Computed values

compound	space group	method	remark	result
Ti2Ta3Nb2	C2/m	r²SCAN	-	imaginary part of the interband dielectric function at 0.5 eV 142; imaginary part of the interband dielectric function at 0.75 eV 63; imaginary part of the interband dielectric function at 1 eV 37; imaginary part of the interband dielectric function at 1.25 eV 22; imaginary part of the interband dielectric function at 1.5 eV 15; imaginary part of the interband dielectric function at 2 eV 10
Zr5Sb	No. 12	r²SCAN	-	width of the photon-energy range with hyperbolic dispersion 0.00 eV; absorptive part ε_2 of the interband dielectric function averaged from 800 to 2500 nm 48
MgY3Ca3S8	No. 166	r²SCAN	-	L* 42; a* (CIELAB colour) -2; b* -8; C* (CIELAB color) 9
TlGeVI6	No. 149	HSE06	-	calculated minimum vertical gap between the valence and conduction bands 0.76 eV; calculated band gap with SOC 0.41 eV
V3PuO9	No. 15	r²SCAN+U	-	mean net atomic charge of Pu from Bader analysis 2.34 e; mean net atomic charge of V from Bader analysis 2.31 e; mean net atomic charge of O from Bader analysis -1.03 e
Ba4Te3Se	Pmmm	r²SCAN+rVV10	-	energy above hull (E_hull) 17 meV/atom; crystal binding energy relative to isolated atoms 4.56 eV per atom; theoretical density 5.07 g/cm³; formation energy E_f calculated with spin–orbit coupling (SOC) -2.162 eV per atom
GaCs3O3	No. 12	HSE06	-	calculated band gap E_g 4.26 eV
ZnZr3S	No. 63	r²SCAN	metallic, and in good metals electrons carry most of the heat	ratio of bulk modulus to shear modulus 3.00; longitudinal sound velocity 5.29 km s⁻¹; transverse acoustic velocity 2.54 km s⁻¹; v_m 2.86 km s⁻¹; θ_D 315 K; κ_ph,min 0.79 W m-1 K-1